Computed values

According to r2SCAN, Al₂AsGaP₂ (P3m1, No. 156) (+2.25% equibiaxial strain in (0001)) has a total energy per atom referenced to zero strain of 12.22 meV/atom and an avg. in-plane stress (+ = tension) of 4.024 GPa.

According to r2SCAN, InAl3N4 (P3m1) (+2.4% biaxial strain in the (0001) plane) has a total energy per atom referenced to zero strain of 15.33 meV/atom and an avg. in-plane stress (+ = tension) of 8.600 GPa.

According to PET-OMAD-S (machine-learned potential), Mg₆SSe₂Te₃ (Pm, No. 6) (+1.2% equibiaxial strain in (100)) has a total energy per atom referenced to zero strain of 1.507 meV/atom and an avg. in-plane stress (+ = tension) of 0.695 GPa.

At the PBEsol+D3(BJ) level, Rb4HCl2Br (P2/m) (+1% uniaxial strain along [100]) shows a total energy per atom referenced to zero strain of 0.100 meV/atom and a σ (uniaxial, tension positive) of 0.150 GPa.